Calculations on a substitutional Ge impurity at the Ga site (next to 4 N) in Al2Ga3N4P in Cm, monoclinic (on 1 of 9 sublattice sites) with PET-OMat-S (machine-learned potential) yield a ΔE_sub of 1.94 eV.

With HSE06, we obtain for Ca4Zn2Cd2As3P in Pm a calculated energy gap of 1.13 eV.

With HSE12, we obtain for GaMg2 (10-10) in R32, rhombohedral (9.2 Å thick layer) a calculated energy gap of 0.00 eV.

Calculations on Mn5HfO6 in P-6, hexagonal with PET-OMat-S (machine-learned potential) (remark: not the ground state) yield a polycrystalline transverse sound velocity of 2.292 km s⁻¹ and a Θ_D (elastic) of 331.8 K.

With HSEsol, we obtain for ZnRu2Y3 (110) in P4/mmm, tetragonal (9.6 Å thick layer) a calculated energy gap of 0.00 eV.

With LDA, we obtain for Cd3MgS2Se2 in R3m, rhombohedral a calculated largest gap near E_F of 0.609 eV and a calculated energy of the lowest unoccupied state relative to the highest occupied state of 0.609 eV.

With r²SCAN, we obtain for GaPt2Mg in P4/mmm, tetragonal an a-axis lattice constant of 4.060 Å and a c lattice constant of 3.622 Å.

With RS-DDH, we obtain for a substitutional Cs impurity at the K site in K2H4CdCr2O10 in P-1, triclinic (16.7% Cs-doped) a calculated largest gap near E_F of 5.934 eV and a calculated energy of the lowest unoccupied state relative to the highest occupied state of 5.934 eV.